Simulation summary

| Formula | Symmetry | Method | Result |
|---|---|---|---|
| Rh₃RuSc₄ | I4/mmm | r²SCAN | plasma frequency 4.77 eV; rms Fermi velocity 6.98 ×10⁵ m/s; resistivity times mean free path 16.3 ×10⁻¹⁶ Ω m²; lowest plasma frequency 4.66 eV; highest plasma frequency 4.83 eV; resistivity times mean free path along best axis 15.8 ×10⁻¹⁶ Ω m² |
| In₇Pt₂Sc | I4/mmm | r²SCAN | plasma frequency 5.58 eV; rms Fermi velocity 8.38 ×10⁵ m/s; resistivity times mean free path 13.7 ×10⁻¹⁶ Ω m²; lowest plasma frequency 4.51 eV; highest plasma frequency 6.05 eV; resistivity times mean free path along best axis 11.6 ×10⁻¹⁶ Ω m² |
| YLa₂As₃ | I4/mmm | r2SCAN+rVV10 | plasma frequency 0.74 eV; rms Fermi velocity 3.59 ×10⁵ m/s; resistivity times mean free path 348 ×10⁻¹⁶ Ω m²; lowest plasma frequency 0.73 eV; highest plasma frequency 0.75 eV; resistivity times mean free path along best axis 334 ×10⁻¹⁶ Ω m² |
| La3Al | Pmmn | r²SCAN | plasma frequency 3.29 eV; rms Fermi velocity 3.38 ×10⁵ m/s; resistivity times mean free path 16.5 ×10⁻¹⁶ Ω m²; lowest plasma frequency 2.87 eV; highest plasma frequency 3.79 eV; resistivity times mean free path along best axis 12.9 ×10⁻¹⁶ Ω m² |
| La5PtIn2 | Pbam | r²SCAN | plasma frequency 2.01 eV; rms Fermi velocity 2.15 ×10⁵ m/s; resistivity times mean free path 28.4 ×10⁻¹⁶ Ω m²; lowest plasma frequency 1.82 eV; highest plasma frequency 2.30 eV; resistivity times mean free path along best axis 21.1 ×10⁻¹⁶ Ω m² |
| GaAgSr₂ | P2₁/m | r²SCAN | plasma frequency 2.63 eV; rms Fermi velocity 3.97 ×10⁵ m/s; resistivity times mean free path 32.2 ×10⁻¹⁶ Ω m²; lowest plasma frequency 1.45 eV; highest plasma frequency 3.99 eV; resistivity times mean free path along best axis 15.6 ×10⁻¹⁶ Ω m² |
| AuSc₃N | R3̄c | r²SCAN | plasma frequency 2.86 eV; rms Fermi velocity 2.62 ×10⁵ m/s; resistivity times mean free path 18.1 ×10⁻¹⁶ Ω m²; lowest plasma frequency 2.68 eV; highest plasma frequency 3.20 eV; resistivity times mean free path along best axis 14.7 ×10⁻¹⁶ Ω m² |
| YLa₂ | P3̄m1 | r²SCAN | plasma frequency 3.29 eV; rms Fermi velocity 3.59 ×10⁵ m/s; resistivity times mean free path 17.6 ×10⁻¹⁶ Ω m²; lowest plasma frequency 3.07 eV; highest plasma frequency 3.40 eV; resistivity times mean free path along best axis 16.3 ×10⁻¹⁶ Ω m² |
| TiNbC2 | P4/mmm | r²SCAN | plasma frequency 6.01 eV; rms Fermi velocity 7.06 ×10⁵ m/s; resistivity times mean free path 9.80 ×10⁻¹⁶ Ω m²; lowest plasma frequency 5.93 eV; highest plasma frequency 6.17 eV; resistivity times mean free path along best axis 9.53 ×10⁻¹⁶ Ω m² |
| La4Sb2AsS | P2/m | r2SCAN+rVV10 | plasma frequency 3.15 eV; rms Fermi velocity 6.39 ×10⁵ m/s; resistivity times mean free path 31.8 ×10⁻¹⁶ Ω m²; lowest plasma frequency 3.10 eV; highest plasma frequency 3.20 eV; resistivity times mean free path along best axis 30.7 ×10⁻¹⁶ Ω m² |
| InRh₄Ca₂As₃ | P4̄m2 | r²SCAN | plasma frequency 3.35 eV; rms Fermi velocity 4.55 ×10⁵ m/s; resistivity times mean free path 21.2 ×10⁻¹⁶ Ω m²; lowest plasma frequency 2.88 eV; highest plasma frequency 3.56 eV; resistivity times mean free path along best axis 18.4 ×10⁻¹⁶ Ω m² |
| AgCa₂Ge | P4/mmm | r²SCAN | plasma frequency 5.20 eV; rms Fermi velocity 8.40 ×10⁵ m/s; resistivity times mean free path 16.0 ×10⁻¹⁶ Ω m²; lowest plasma frequency 2.54 eV; highest plasma frequency 6.12 eV; resistivity times mean free path along best axis 11.6 ×10⁻¹⁶ Ω m² |
| Pt6CuSn | P4/mmm | r²SCAN | plasma frequency 4.86 eV; rms Fermi velocity 3.76 ×10⁵ m/s; resistivity times mean free path 8.54 ×10⁻¹⁶ Ω m²; lowest plasma frequency 4.82 eV; highest plasma frequency 4.88 eV; resistivity times mean free path along best axis 8.49 ×10⁻¹⁶ Ω m² |
| Ca₂Si₉B₃₆C | Cm | r²SCAN | plasma frequency 1.52 eV; rms Fermi velocity 1.84 ×10⁵ m/s; resistivity times mean free path 42.6 ×10⁻¹⁶ Ω m²; lowest plasma frequency 1.23 eV; highest plasma frequency 1.76 eV; resistivity times mean free path along best axis 33.5 ×10⁻¹⁶ Ω m² |
| Ti3AuH3 | Pm-3n | r²SCAN | plasma frequency 3.25 eV; rms Fermi velocity 3.52 ×10⁵ m/s; resistivity times mean free path 17.5 ×10⁻¹⁶ Ω m² |
| BiSrO₃ | R3̄c | r²SCAN | plasma frequency 3.35 eV; rms Fermi velocity 6.17 ×10⁵ m/s; resistivity times mean free path 28.9 ×10⁻¹⁶ Ω m²; lowest plasma frequency 3.29 eV; highest plasma frequency 3.37 eV; resistivity times mean free path along best axis 28.5 ×10⁻¹⁶ Ω m² |
| PaCe₂Ba₃P₆ | C2/m | r2SCAN+rVV10 | plasma frequency 0.19 eV; rms Fermi velocity 0.17 ×10⁵ m/s; resistivity times mean free path 251 ×10⁻¹⁶ Ω m²; lowest plasma frequency 0.13 eV; highest plasma frequency 0.21 eV; resistivity times mean free path along best axis 201 ×10⁻¹⁶ Ω m² |
| Sr3IrC4 | C2/m | r²SCAN | plasma frequency 2.37 eV; rms Fermi velocity 3.76 ×10⁵ m/s; resistivity times mean free path 34.2 ×10⁻¹⁶ Ω m²; lowest plasma frequency 1.60 eV; highest plasma frequency 2.81 eV; resistivity times mean free path along best axis 24.9 ×10⁻¹⁶ Ω m² |
| Cu₄Zr₂ScSi₄ | Immm | r²SCAN | plasma frequency 3.22 eV; rms Fermi velocity 4.20 ×10⁵ m/s; resistivity times mean free path 21.5 ×10⁻¹⁶ Ω m²; lowest plasma frequency 2.51 eV; highest plasma frequency 3.81 eV; resistivity times mean free path along best axis 14.3 ×10⁻¹⁶ Ω m² |
| Bi₂MnEr₆ | P6̄2m | r2SCAN+rVV10 | plasma frequency 1.61 eV; rms Fermi velocity 2.70 ×10⁵ m/s; resistivity times mean free path 57.2 ×10⁻¹⁶ Ω m²; lowest plasma frequency 1.30 eV; highest plasma frequency 2.09 eV; resistivity times mean free path along best axis 37.0 ×10⁻¹⁶ Ω m² |
| BiAg₂GeS₄ | Pmn2₁ | r2SCAN+rVV10 | plasma frequency 2.31 eV; rms Fermi velocity 5.36 ×10⁵ m/s; resistivity times mean free path 52.0 ×10⁻¹⁶ Ω m²; lowest plasma frequency 0.33 eV; highest plasma frequency 3.80 eV; resistivity times mean free path along best axis 19.5 ×10⁻¹⁶ Ω m² |
| Zn₈Au₅Rh | I4̄ | r²SCAN | plasma frequency 6.12 eV; rms Fermi velocity 8.69 ×10⁵ m/s; resistivity times mean free path 12.2 ×10⁻¹⁶ Ω m²; lowest plasma frequency 5.92 eV; highest plasma frequency 6.22 eV; resistivity times mean free path along best axis 11.8 ×10⁻¹⁶ Ω m² |
| AuHfSi | Cmcm | r²SCAN | plasma frequency 4.69 eV; rms Fermi velocity 6.40 ×10⁵ m/s; resistivity times mean free path 15.2 ×10⁻¹⁶ Ω m²; lowest plasma frequency 2.85 eV; highest plasma frequency 5.65 eV; resistivity times mean free path along best axis 10.7 ×10⁻¹⁶ Ω m² |
| IrCaPN | P4/nmm | r²SCAN | plasma frequency 3.17 eV; rms Fermi velocity 6.14 ×10⁵ m/s; resistivity times mean free path 30.6 ×10⁻¹⁶ Ω m²; lowest plasma frequency 2.31 eV; highest plasma frequency 3.53 eV; resistivity times mean free path along best axis 24.5 ×10⁻¹⁶ Ω m² |
| TiTaB4 | I-4m2 | r²SCAN | plasma frequency 6.12 eV; rms Fermi velocity 7.57 ×10⁵ m/s; resistivity times mean free path 10.2 ×10⁻¹⁶ Ω m²; lowest plasma frequency 5.49 eV; highest plasma frequency 6.40 eV; resistivity times mean free path along best axis 9.58 ×10⁻¹⁶ Ω m² |
| CaYCuAg | F-43m | r²SCAN | plasma frequency 5.56 eV; rms Fermi velocity 5.91 ×10⁵ m/s; resistivity times mean free path 9.96 ×10⁻¹⁶ Ω m² |
| Sc₅CS₅ | C2/m | r²SCAN | plasma frequency 2.86 eV; rms Fermi velocity 5.16 ×10⁵ m/s; resistivity times mean free path 32.0 ×10⁻¹⁶ Ω m²; lowest plasma frequency 2.53 eV; highest plasma frequency 3.28 eV; resistivity times mean free path along best axis 25.3 ×10⁻¹⁶ Ω m² |
| Bi₂RhSr | Cmcm | r2SCAN+rVV10 | plasma frequency 3.07 eV; rms Fermi velocity 5.08 ×10⁵ m/s; resistivity times mean free path 28.8 ×10⁻¹⁶ Ω m²; lowest plasma frequency 2.16 eV; highest plasma frequency 4.03 eV; resistivity times mean free path along best axis 18.7 ×10⁻¹⁶ Ω m² |
| CrRh5Cu2 | I4/mmm | r²SCAN | plasma frequency 5.30 eV; rms Fermi velocity 4.02 ×10⁵ m/s; resistivity times mean free path 7.57 ×10⁻¹⁶ Ω m²; lowest plasma frequency 4.78 eV; highest plasma frequency 5.54 eV; resistivity times mean free path along best axis 6.97 ×10⁻¹⁶ Ω m² |
| Mn3Sn2 | R-3m | r²SCAN | plasma frequency 1.84 eV; rms Fermi velocity 1.93 ×10⁵ m/s; resistivity times mean free path 30.8 ×10⁻¹⁶ Ω m²; lowest plasma frequency 1.79 eV; highest plasma frequency 1.86 eV; resistivity times mean free path along best axis 29.7 ×10⁻¹⁶ Ω m² |
| Ra2AmB6O12 | R-3 | r²SCAN | plasma frequency 0.36 eV; rms Fermi velocity 1.45 ×10⁵ m/s; lowest plasma frequency 0.33 eV; highest plasma frequency 0.40 eV; resistivity times mean free path along best axis 993 ×10⁻¹⁶ Ω m²; spin polarisation of current 91 % |
| AlMgCu₂Se₄ | I4̄2m | r²SCAN | plasma frequency 2.15 eV; rms Fermi velocity 2.48 ×10⁵ m/s; resistivity times mean free path 29.2 ×10⁻¹⁶ Ω m²; lowest plasma frequency 1.66 eV; highest plasma frequency 2.36 eV; resistivity times mean free path along best axis 25.0 ×10⁻¹⁶ Ω m² |